Calculated properties

## bare NiSi(010), in the setting Pnma, whose b is the shortest axis, etch step NF3(g) → F (on 1 Si) + NF2 (on 1 Si) (NF3 breaking its N-F bond), 1.13 nm² cell
r2SCAN+rVV10 results
remark: not checked against measurements; the surface is metastable, as it has a lower form
activation energy from the adsorbed state: 0.16 eV
energy of the TS referenced to the separated reactants: -0.29 eV
transition-state energy relative to the final state, E_TS − E_FS: 4.40 eV
max_(i<j) (E_j − E_i) along the reaction path: 0.16 eV

## bare TiN(100), reaction benzotriazole → C6H4N3* + H* (by N-H scission, with the H going to the surface's N), 1.16 nm² cell
optB88-vdW//r2SCAN+rVV10 results
remark: r2SCAN+rVV10 missed its lab check on barriers
activation barrier from the adsorbed state: 0.56 eV
transition-state energy referenced to the reactants at infinite separation: -0.97 eV

## α-cristobalite SiO2(101) with a single-silanol density of 4.9 nm⁻², reaction O-H* + SiH3(NMe2) → O-SiH3* + HNMe2 (first ligand exchange), slab area 1.63 nm² per cell
HSE06-D3(BJ)//r2SCAN+rVV10 with a ωB97M-V cluster correction results
remark: r2SCAN+rVV10 missed its lab check on barriers
activation energy from the adsorbed state: 0.30 eV
E(TS) − E(separated reactants): -0.41 eV
back-reaction barrier from the surface-bound products: 1.01 eV
overall E_a (max. rise from any state to a later state, incl. desorption): 0.74 eV

## (111)-oriented germanium in which every top surface atom carries one H atom, etch step (*Ge)GeH3 + H(g) → *Ge• + GeH4(g) (H• breaking the last Ge-Ge back bond; once the site has reacted with 2 H2), supercell cross-section 1.25 nm²
r2SCAN+rVV10 results
remark: this method missed its lab check on barriers; no saddle was found; semilocal DFT tends to lower or remove radicals' barriers
kinetic barrier from the starting point of the reaction pathway: 0.00 eV
overall E_a (max. rise from any state to a later one, incl. desorption): 0.25 eV

## adsorbate-free Si(001)-(2×1), reaction NH3(g) → NH2* + H* (dissociative adsorption; NH2 goes to the Si atom and H to the Ge atom) at neighbouring atoms of two dimers in one row (bare Si and bare Ge), periodic surface cell, 2.36 nm²
RPBE//r2SCAN+rVV10 results
remark: r2SCAN+rVV10 missed its lab check on barriers; a state with two lone dangling bonds may have a lower, spin-polarized form; the adsorbed state is at another site
activation energy from the adsorbed state: 1.15 eV

## amorphous-phase Si4O5N2, reaction Si-N + NH3 → Si-NH2 + H-N of one molecule with one Si-N bond, a single typical 1.71 Å bond between the attacked Si (bound to 4 N) and the leaving N (bound to 3 Si, angles to the bond 113° and 129°)
rev-vdW-DF2 on r2SCAN+rVV10 geometries results
remark: barely checked against measurements; a learned potential made the glass; other bonds change too; probably about 0.2 eV too low, to judge by coupled cluster on molecules; includes the molecule's move from another atom, where it may react more easily; the attacked bond doesn't fully break
energy barrier relative to the most stable pre-reaction complex at the bond: 1.25 eV

## non-crystalline SiCN hydrogenated to 21 at.% H (cell formula Si46N32C26H28), reaction Si-H + H2O → Si-OH + H2 of one molecule with one Si-H bond, Si–H 1.49 Å, one bond taken as typical, target Si bearing 1 H, 1 N and 2 C, outgoing H linked to 1 Si
r2SCAN+rVV10 results
remark: barely checked against measurements; the glass is a bond-switching model; other bonds change too; this glass's gap and easiest reactions may be those of defects; probably about 0.2 eV too low, to judge by coupled cluster on molecules
energy barrier relative to the most stable pre-reaction complex at the bond: 1.73 eV

## pristine tetragonal SrTiO3(001) with TiO2 termination, etch step *Ti + *OH + HBr(g) → *Ti-Br + H2O(g) (HBr turning OH into H2O, with its Br going to Ti; once the site has reacted with 1 HBr), 1.21 nm^2 surface supercell
r2SCAN+rVV10 results
remark: not checked against measurements; a barrierless path may exist; the reference surface relaxed to a lower form
activation energy from the adsorbed state: 0.25 eV
energy of the TS referenced to the separated reactants: -0.49 eV
energy barrier of the back reaction from the adsorbed products: 0.55 eV
overall activation barrier including product desorption (maximum energy increase from any state to a subsequent one): 0.81 eV

## non-crystalline SiC hydrogenated to 42 at.% H (cell formula Si40C44H60), reaction Si-H + NH3 → Si-NH2 + H2 of one molecule with one Si-H bond, attack at Si bearing 1 H and 3 C, leaving H attached to 1 Si, at one 1.5 Å bond selected for a low-energy product
rev-vdW-DF2 on r2SCAN+rVV10 geometries results
remark: barely checked against measurements; the glass is a bond-switching model; other bonds change too; probably about 0.2 eV too low, to judge by coupled cluster on molecules; includes the molecule's move from another atom, where it may react more easily
energy barrier relative to the most stable pre-reaction complex at the bond: 1.14 eV

## β-Si3N4(0001) with 6.0 Si-H and 6.0 NH per nm², reaction Si-H* + SiMe3(NMe2) → Si-SiMe3* + HNMe2 (SiMe3(NMe2) = (dimethylamino)trimethylsilane), 1.50 nm² cell
optB88-vdW//r2SCAN+rVV10 results
remark: r2SCAN+rVV10 missed its lab check on barriers
activation barrier from the adsorbed state: 2.30 eV
transition-state energy referenced to the reactants at infinite separation: 1.58 eV

## a-HfO2 with a surface OH coverage of 6.7 per nm², reaction benzotriazole → C6H4N3* + H* (by N-H scission), simulation cell cross-section 1.19 nm²
rev-vdW-DF2//r2SCAN+rVV10 results
remark: r2SCAN+rVV10 missed its lab check on barriers; one patch of a glass that a learned potential made
activation barrier from the adsorbed state: 0.16 eV
transition-state energy referenced to the reactants at infinite separation: -1.24 eV

## LaF3(0001), ligand transfer F* + AlCl(CH3)2 → Cl* + AlF(CH3)2, which hands Cl to a top La atom (originally bonded to 9 F), 1.33 nm² cell
HSE06-D3(BJ)//r2SCAN+rVV10 results
remark: r2SCAN+rVV10 missed its lab check on barriers; a higher saddle may lie on the way; a lower path may exist; the saddle may be that of another motion
activation energy from the adsorbed state: 0.57 eV
energy of the TS referenced to the separated reactants: -1.43 eV
energy barrier of the back reaction from the adsorbed products: 1.16 eV
overall activation barrier including product desorption (maximum energy increase from any state to a subsequent one): 2.15 eV

## a-Ta2O5 surface (4.7 OH·nm⁻²) after conversion of Mo(CO)6 to Mo(CO)5* with CO evolution, reaction Mo(CO)5* + H2 → Mo(CO)5(H2) (which leaves the surface), simulation cell cross-section 1.27 nm²
optB88-vdW//r2SCAN+rVV10 results
remark: not checked against measurements; one patch of a glass that a learned potential made; the slab has a lower form
activation barrier from the adsorbed state: 0.75 eV
transition-state energy referenced to the reactants at infinite separation: 0.59 eV
reaction energy before product desorption, relative to the separated reactants: 0.25 eV
E(separated products) − E(separated reactants): 1.07 eV
energy cost of desorbing the volatile by-product: 0.82 eV

## amorphous InGaZnO4 with 6.9 OH per nm², reaction O-H* + O-SiCl3* → (O)2SiCl2* + HCl (later ligand exchange; following O-H* + SiCl4 → O-SiCl3* + HCl; the grafted Si is bonded to one O of the surface), 1.16 nm² cell
r2SCAN+rVV10 results
remark: this method missed its lab check on barriers; may be largely strain; one patch of a glass that a learned potential made
activation energy E_a: 0.50 eV
reverse barrier height with respect to the products in their adsorbed state: 0.82 eV

## clean Ru(0001) surface, reaction C5H14NSi* + H2O → SiMe3(NMe2) + OH* at a full inhibitor layer of (dimethylamino)trimethylsilane (bound by SiMe3(NMe2) → SiC5H14N* + ½ H2; 1.9 per nm²), simulation cell cross-section 1.57 nm²
r2SCAN+rVV10 results
remark: this method missed its lab check on layers' densities and losses
activation barrier from the adsorbed state: 0.99 eV
transition-state energy referenced to the reactants at infinite separation: 0.43 eV
reaction energy before product desorption, relative to the separated reactants: -0.31 eV
E(separated products) − E(separated reactants): 0.86 eV
net reaction energy with reactants and products at infinite separation and the surface annealed: 0.73 eV
energy cost of desorbing the volatile by-product: 1.16 eV

## Si(111) with a full layer of H, one on each top Si atom, etch step (*Si)SiF3 → *SiF + SiF2(g) (SiF2 leaving), 1.15 nm^2 surface supercell
ωB97M-V//r2SCAN+rVV10 with a CCSD(T) cluster correction results
remark: r2SCAN+rVV10 missed its lab check on barriers
energy barrier: 2.38 eV
energy barrier of the back reaction from the adsorbed products: 0.39 eV
overall activation barrier including product desorption (maximum energy increase from any state to a subsequent one): 2.38 eV

## Cl-terminated Si(001)-(2×1) under −1.5% in-plane strain, reaction C (second layer) + Si (top layer) → C (top layer) + Si (second layer) (direct exchange between the top two layers; the two bonded atoms swap places directly, with no adatom or vacancy to help), periodic surface cell, 2.29 nm²
RPBE//r2SCAN+rVV10 results
remark: not checked against measurements
activation energy E_a: 3.37 eV
reverse activation energy from an intermediate: 2.05 eV

## H-covered AlN(0001), reaction GeH4(g) + H* → GeH3* + H2(g) (exchange with a surface group; the molecule's H atom bonds to the surface group's H atom, and the rest of the molecule stays on the surface) at a surface Al atom, H on three top atoms in four, 1.00 nm² cell
HSE06-D3(BJ)//r2SCAN+rVV10 results
remark: not checked against measurements
activation energy from the adsorbed state: 0.95 eV
apparent barrier referenced to separated reactants: -0.12 eV
reverse barrier height with respect to the products in their adsorbed state: 1.25 eV

## bare Al(111), reaction Ru(dmbd)(CO)3 → Ru(dmbd)(CO)2* + CO* (dissociative adsorption; dmbd = 2,3-dimethylbutadiene), 1.10 nm² cell
RPBE//r2SCAN+rVV10 results
remark: r2SCAN+rVV10 missed its lab check on barriers; a higher saddle may lie on the way
activation energy from the adsorbed state: 0.69 eV
apparent barrier referenced to separated reactants: 1.51 eV
reverse barrier height E_b,rev: 0.41 eV
ΔE‡_overall, largest rise from any state to a subsequent one: 1.51 eV

## clean Cu(100) surface, etch step SF6(g) → 2 F (each on 2 Cu) + SF4 (on 1 Cu), where the SF4 is held only through its F, with no bond from its S to the surface (SF6 breaking its S-F bond), 1.01 nm^2 surface supercell
RPBE//r2SCAN+rVV10 results
remark: not checked against measurements; a structure isn't fully relaxed
activation energy from the adsorbed state: 0.38 eV
energy of the TS referenced to the separated reactants: 0.57 eV
transition-state energy relative to the final state, E_TS − E_FS: 2.27 eV
max_(i<j) (E_j − E_i) along the reaction path: 0.57 eV

## OH-terminated wurtzite ZnO(0001) with a bridging hydroxyl density of 5.6 nm⁻², reaction O-H* + SiMe3(NMe2) → O-SiMe3* + HNMe2 (SiMe3(NMe2) = (dimethylamino)trimethylsilane), simulation cell cross-section 1.08 nm²
r2SCAN+rVV10 results
remark: this method missed its lab check on barriers; a lower path may exist; includes a rearrangement of the surface; the polar slab has an unscreened field
activation barrier from the adsorbed state: 1.05 eV

## amorphous Al2O3 with 7.2 OH per nm², reaction O-H* + Ru(PhEt)(Et-chd) → O-Ru(PhEt)(Et-chd·H)* (Ru(PhEt)(Et-chd) = (1-ethyl-1,4-cyclohexadiene)(ethylbenzene)ruthenium), 1.11 nm² cell
optB88-vdW//r2SCAN+rVV10 results
remark: r2SCAN+rVV10 missed its lab check on barriers; a lower path may exist; crowded by its periodic images; one patch of a glass that a learned potential made; the slab has a lower form
activation barrier from the adsorbed state: 1.46 eV
transition-state energy referenced to the reactants at infinite separation: 0.03 eV

## GaN(0001)-2×2, N adatom structure, H-covered, reaction H* + H* → H2(g) (recombinative desorption) at an adatom and the nearest rest atom (N-H and Ga-H), periodic surface cell, 1.05 nm²
r2SCAN+rVV10 results
remark: this method missed its lab check on barriers
activation energy E_a: 3.11 eV
reverse barrier height with respect to the products in their adsorbed state: 0.24 eV

## clean W(110) surface, reaction toluidine → C7H8N* + H* (by N-H scission; toluidine = p-toluidine), simulation cell cross-section 1.13 nm²
RPBE//r2SCAN+rVV10 results
remark: r2SCAN+rVV10 missed its lab check on barriers
activation barrier from the adsorbed state: 0.84 eV
transition-state energy referenced to the reactants at infinite separation: -0.41 eV